Crystal	Space group	Functional	Result
Mg₂SiO₄	#36	revTPSS	electron effective mass m* 0.36 m0
NbNi	P4/mmm	LAK	N(E) within ~0.2 eV of E_F 0.962 states/eV per atom; mean Fermi speed 4.167 10⁵ m/s
NO₂	#14	rev-vdW-DF2	shear modulus (VRH average) 5.78 GPa; Hill-averaged Young's modulus 14.67 GPa; ν (Hill average) 0.270
RuAg₃Co₂	#156	PET-OMat-S (machine-learned potential)	E_f 0.26 eV atom⁻¹